{"compound": "Si(001)–Si4O5N2 interface", "system": "N atom (bonded to 3 Si at 1.75 to 1.88 Å; 2.9 Å from the defect's centre; 2.0 Å into the amorphous Si4O5N2 from the interface) at an N vacancy (charge 0; spin moment 1 μB; 1.6 Å into the amorphous Si4O5N2 from the interface) in a stack", "method": "HSE06 ΔSCF", "remark": "atoms' shifts narrowly missed their lab check; one small model of the interface; the mean of any spin-split line; the carrier is trapped on other atoms nearby", "ΔBE(N 1s) vs. the interior mean of defect-free amorphous Si4O5N2 [eV]": 0.09}
{"compound": "pristine Cu(100)", "system": "Hf atom (bonded to 3 N and 5 C) of intact adsorbed HfCp(NMe2)3, coverage 0.99 per nm²", "method": "RPBE ΔSCF on r2SCAN+rVV10 geometries", "remark": "not checked against measurements; less sure for a transition metal in a compound", "core-level Hf 4f7/2 binding-energy shift (relative to Hf bonded to 3 N and 5 C in gaseous HfCp(NMe2)3, after adding the adsorbate-free surface's work function) [eV]": 0.35}
{"compound": "zinc selenide ZnSe", "system": "Ge replacing Zn (Ge_Zn), net spin 0 μB at charge +2 and 1 μB at charge +1", "method": "DD-r2SCAN", "remark": "such barriers missed their lab check, and real ones can be far lower", "Marcus electron-capture barrier, q = +2 [eV]": 0.39, "classical hole capture barrier at charge +1 from the configuration coordinate diagram [eV]": 0.25, "Marcus barrier for hole capture in charge state +1 [eV]": 0.17}
{"compound": "an antiparallel bilayer of MgBr2 on HfSe2 in AbC BaC stacking", "system": "sites lettered from the bottom, anions in capitals, strained to a common lattice", "method": "r2SCAN+rVV10", "remark": "not checked against measurements", "E − E(AbC AcB) [meV per unit cell]": 6.46, "perpendicular distance between facing atomic planes of neighbouring layers [angstrom]": 3.305, "electrostatic potential difference (vacuum above minus vacuum below) [mV]": 74.1, "interlayer shear phonon frequency with the layers treated as rigid [cm⁻¹]": 12.1, "wavenumber of the rigid-layer breathing mode [cm⁻¹]": 28.4, "electron transfer between the layers (positive when the upper layer gains electrons) [×10¹² cm⁻²]": -1.69}
{"compound": "amorphous In-Ga oxide (In:Ga = 1:2)", "system": "Ga atom (bonded to 5 O; 3.39 Å from the defect) at an O vacancy holding one H (charge -1; as H on metal; the missing O was bonded to 1 In and 3 Ga; nearest metals Ga at 1.4 Å, Ga at 2.0 Å, Ga at 2.3 Å, In at 3.1 Å and Ga at 3.3 Å)", "method": "LAK on r2SCAN geometries", "remark": "such values missed their lab check; a learned potential made the glass; metals trap two of the electrons, and in HSE06 such forms are almost never as stable as charge +1", "⁷¹Ga quadrupolar coupling constant C_Q [MHz]": 18.0}
{"compound": "exchange reaction NbI5(g) + SiCl4(g) → NbClI4(g) + SiCl3I(g)", "method": "CCSD(T)//ωB97X-D3(BJ)", "remark": "not checked against measurements", "ΔH_rxn at 298 K [kJ/mol]": 17.4}
{"compound": "GaN(0001), with OH on three in four of the top Ga atoms and H2O on the rest", "system": "reaction O-H* + AlMe3 → O-AlMe2* + CH4 (first ligand exchange), 1.05 nm² cell", "method": "ωB97M-V//r2SCAN+rVV10", "remark": "not checked against measurements; the polar slab has an unscreened field", "energy of the separated products relative to the separated reactants [eV]": -2.87, "reaction energy ΔE, separated reactants → separated products, at the most favorable site found [eV]": -2.97, "reaction energy from separated reactants to adsorbed products, before desorption [eV]": -3.07, "desorption energy of the gaseous product [eV]": 0.19}
{"compound": "N_O point defect close to the interface of amorphous SiO2 on amorphous InGaZnO4", "system": "6.5 Å into the amorphous InGaZnO4 from interface 1, at a site bonded to 1 Ga + 1 In + 1 Zn", "method": "r²SCAN", "remark": "one site in one model; one charge is only metastable; the glass itself may hold the carrier; includes a wider rearrangement of the stack; not converged with the cell's size; an unsure charge correction; the same calculation in HSE06 missed its lab check", "Et − Ev (+4/+3), a-InGaZnO4 [eV]": 1.67}
{"compound": "InP(110) surface carrying 4.1 adsorbed bromine atoms per nm², with no adsorbates beforehand", "system": "removal of one surface atom as InBr3(g), 1.47 nm² cell", "method": "r2SCAN+rVV10", "remark": "not checked against measurements; a rebuilt layer, which a real surface needn't reach; an upper bound", "E_removal (easiest site found, any ligands from the surface) [eV]": 3.75}
{"compound": "SnS-type Janus monolayer PbSnS2 having Sn–S atoms on the top face and Pb–S atoms on the bottom face", "system": "in a form with no polar shift, on its own relaxed lattice", "method": "DFT-LDA", "remark": "not checked against measurements", "E_tot w.r.t. the polar form [meV per 4-atom cell]": 1.19}
{"compound": "Mo2N", "space_group": "I41/amd", "system": "free-standing 0.93 nm diameter [100] nanowire, 24 atoms per repeat, as Mo16N8, 300 K, current along the wire", "method": "r²SCAN", "remark": "not checked against measurements", "ballistic Landauer conductance [G₀]": 5.60, "ballistic conductance per unit area [×10¹⁵ S/m²]": 0.643, "ballistic conductance per unit area normalised by its bulk value": 0.697, "relative conductivity σ/σ_bulk (constant-τ approximation, same τ for both)": 0.594}
{"compound": "beta-Ga2O3", "space_group": "C2/m, No. 12", "system": "C–C defect pair (C_O–C_O), charge +1, at a 3-fold site of O, Ci symmetry, atom: the other of the defect's two C, with 1 C and 2 Ga as neighbours", "method": "r²SCAN", "ωE (stiffest axis, all other atoms clamped) [cm⁻¹]": 1184, "middle principal Einstein frequency of the atom with the rest of the lattice held fixed [cm⁻¹]": 597, "Einstein-oscillator wavenumber ν̃_E for one atom vibrating along its axis of smallest force constant in an otherwise rigid lattice [cm⁻¹]": 404}
{"compound": "ordered Ga0.5Al0.5Sb", "space_group": "P-4m2, No. 115", "system": "As replacing Ga (As_Ga), an ordered alloy, in the growth that favours it most, with chemical potentials relative to the elements of -0.74 eV for As and -0.41 eV for Ga", "method": "r2SCAN+rVV10 with HSE06 band edges", "remark": "not checked against measurements", "formation energy (charge +2, Fermi level at VBM) [eV]": 1.36, "formation energy (charge +1, Fermi level at VBM) [eV]": 1.49, "formation energy (charge 0, Fermi level at VBM) [eV]": 2.00, "formation energy (charge -1, Fermi level at VBM) [eV]": 3.50, "formation energy (charge -2, Fermi level at VBM) [eV]": 5.10, "midgap formation energy [eV]": 2.00}
{"compound": "clean GaAs(001)-c(4×4)β surface", "system": "reaction GeH4(g) → GeH3* + H* (dissociative adsorption) at the two atoms of one dimer (bare As and bare As), the dimer is the middle one of its block, 1.28 nm² cell", "method": "RPBE//r2SCAN+rVV10", "remark": "not checked against measurements; other bonds change too", "energy of reaction, from isolated reactants to product [eV]": 1.10}
{"compound": "3C-SiC", "system": "Au replacing Si (Au_Si), 3C polytype, charge 0, spin 3/2, about Td symmetry, nucleus: C with 4 Si at 1.88 to 1.89 Å, 4.78 Å from the atom with the most spin, mean of 12 alike", "method": "HSE", "isotropic ¹³C hyperfine coupling constant [MHz]": 5.30, "anisotropic ¹³C HFC A_aniso (A∥ = A_iso + 2A_aniso) [MHz]": 1.31, "N↑ − N↓ in the atom's Voronoi cell [electrons]": 0.034, "Ns↑ − Ns↓ in the atom's PAW sphere [electrons]": 0.003, "PAW-sphere p spin population of the atom [electrons]": 0.020}
{"compound": "clean GaP(001)-2×4 with mixed dimers", "system": "reaction Ga(C2H5)3(g) → Ga(C2H5)2* + C2H5* (dissociative adsorption; Ga(C2H5)2 goes to the P atom and C2H5 to the Ga atom) at the two atoms of one dimer (bare Ga and bare P), 2.36 nm² cell", "method": "HSE06-D3(BJ)//r2SCAN+rVV10", "remark": "r2SCAN+rVV10 missed its lab check on barriers", "Ea (relative to the adsorbed state) [eV]": 0.45, "relative energy of the transition state (zero = separated reactants) [eV]": -0.83, "ΔE‡_rev [eV]": 0.92, "Ea,overall (largest energy increase from any state to a later one) [eV]": 0.45}
{"compound": "aluminum nitride AlN", "system": "Zr–Si defect pair (Zr_Al–Si_Al), in its lowest form at each charge", "method": "r²SCAN", "remark": "not checked against measurements", "P_min (q = +1, EF at VBM), lowest principal value of the elastic dipole tensor Pij (P > 0 for expansion) [eV]": 4.8, "middle eigenvalue of the elastic dipole tensor, charge state +1, EF at the valence band maximum (positive for lattice expansion) [eV]": 9.3, "highest principal component of the elastic dipole tensor, P_max (charge state +1, Fermi level at the valence band maximum, positive for expansion of the host) [eV]": 10.7}
{"compound": "gaseous HfH4", "system": "name: hafnium tetrahydride", "method": "binary-encounter-Bethe (BEB) theory on G0W0 levels//ωB97X-D3(BJ)", "remark": "not checked against measurements", "total ionisation cross section σ_ion for 12 eV electrons [Å²]": 0.323, "total ionisation cross section σ_ion for 15 eV electrons [Å²]": 1.75, "total ionisation cross section σ_ion for 20 eV electrons [Å²]": 3.72, "total ionisation cross section σ_ion for 30 eV electrons [Å²]": 5.77, "total ionisation cross section σ_ion for 50 eV electrons [Å²]": 6.85, "total ionisation cross section σ_ion for 70 eV electrons [Å²]": 6.86}
{"compound": "the aqueous cleavage of the Si-C bond of Si(OH)3-CH3 (a cluster model of a low-k organosilicate) by F⁻", "system": "6 further explicit waters, etchant at 1 mol/L, associative path", "method": "LC-ωPBE-D3(BJ)/SMD//B3LYP-D4", "remark": "this method missed its lab check; the change with temperature is unreliable", "log₁₀(k_TST/s⁻¹) per bond (80 °C, [etchant] = 1 M)": -12.9}
{"compound": "thermal ALD of Ru on Ru(0001) from Ru(EtCp)(dmpd), then H2O", "system": "doses: 10 Pa for 2 s then 100 Pa for 10 s, with 5 s purges, dmpd: 2,4-dimethylpentadienyl", "method": "a mean-field microkinetic model on optB88-vdW//rev-vdW-DF2 (worse than guessing on published processes)", "remark": "this model missed its lab check; the model has no sink for the precursor's carbon, so any that stays limits growth; self-limited growth, with solid C favoured; the cycles swing, perhaps falsely, and their mean is taken", "net growth per cycle (GPC) of Ru at 300 °C [atoms/nm²]": 0.40}
{"compound": "α-cristobalite SiO2(101) slab bearing 4.9 single silanols (≡Si-OH) per square nanometer of surface", "system": "band of the rock of CH2 bonded to two C (the 4th highest in wavenumber of 5 such; one mode per cell) at the reacting site after the step O-H* + Ir(EtCp)(cod) → O-Ir(cod)* + EtCpH (cod = 1,5-cyclooctadiene), 1.6 nm² cell", "method": "rev-vdW-DF2", "remark": "such values missed their lab check in r2SCAN+rVV10; the product may have lower forms", "harmonic frequency [cm⁻¹]": 677}
{"compound": "alpha-TeO2", "space_group": "P41212, No. 92", "system": "Pd interstitial (Pd_i), with the pure elements as reservoirs", "method": "r2SCAN with HSE06 band edges", "remark": "a lower state may be missing; not checked against measurements", "midgap formation energy [eV]": 2.40, "favoured charge state with the Fermi energy at the middle of the band gap [e]": 1}
{"compound": "Ga vacancy (V_Ga) near the Al2O3/Ga-terminated GaAs(001) interface", "system": "3.2 Å into the GaAs from interface 1, the upper cation-terminated (001) face of GaAs against Al2O3, at a site bonded to 4 As", "method": "HSE", "remark": "one site in one model; a metastable level; includes a wider rearrangement of the stack; the defect moves or rebonds away from this site; not converged with the cell's size; this method missed its lab check", "ε(+3/+2) − E_VBM, GaAs [eV]": 0.32, "trap depth below the GaAs conduction band edge, +3/+2 transition [eV]": 0.93, "Et − Ev (+3/+2), a-Al2O3 [eV]": 3.07, "(+3/+2) charge transition level below the CBM of amorphous Al2O3 [eV]": 2.37, "ε(+2/+1) − E_VBM, GaAs [eV]": 0.14, "trap depth below the GaAs conduction band edge, +2/+1 transition [eV]": 1.11}
{"compound": "monoclinic HfO2", "space_group": "P21/c, No. 14", "system": "Zr–Sc defect pair (Zr_Hf–Sc_Hf), charge 0, spin 1/2, about C1 symmetry, nucleus: O with 3 Hf at 2.03 to 2.16 Å, 2.76 Å from the atom with the most spin", "method": "HSE", "isotropic ¹⁷O HFCC [MHz]": -8.54, "A_dip(¹⁷O) (A∥ = A_iso + 2A_dip) [MHz]": -9.16, "¹⁷O NQCC [MHz]": -1.22, "EFG asymmetry parameter η": 0.54, "N↑ − N↓ in the atom's Voronoi cell [electrons]": 0.052, "Ns↑ − Ns↓ in the atom's PAW sphere [electrons]": 0.001}